rhombohedral copper indium disulfide (CuInS₂) [R3m] / r2SCAN shifted to the HSE06 gap / ordinary refractive index at 589 nm 3.12 / c-axis refractive index at 589 nm 3.09; vs measured: CuInS2 (I-42d): refractive index = 2.7907 (at 900 nm, in the basal plane), refractive index = 2.5225 (at 10000 nm, along c)
triclinic FrCoF₄ [P-1] / r2SCAN+U shifted to the HSE06 gap / refractive index n at 39° from [100] (λ = 589 nm) 1.55 / refractive index (589 nm, 22° from c) 1.58 / real part of the refractive index at 589 nm with the electric field 32° off the b axis 1.63
monoclinic bismuth diselenide (BiSe₂) [C2/m] / r2SCAN shifted to the HSE06 gap + SOC / refractive index along the b axis at 589 nm 4.50 / refractive index n at 62° from [100] (λ = 589 nm) 4.37 / refractive index (589 nm, 24° from c) 4.82
double perovskite LiLa₂RuO₆ / r2SCAN shifted to the HSE06 gap / refractive index (589 nm, 7° from c) 2.41 / refractive index n at 42° from [100] (λ = 589 nm) 2.44 / real part of the refractive index at 589 nm with the electric field 32° off the b axis 2.48